Computed values

Crystal	Space group	Functional	Remark	Energy of mixing from CuIn3P2S2 and CuGa3P2S2 in the P-4m2 structure [meV/atom]
Cu2InGa5P4S4	I-42m	hybrid DFT (HSE06)	doubtful: it includes the strain energy of another functional's geometry	15.10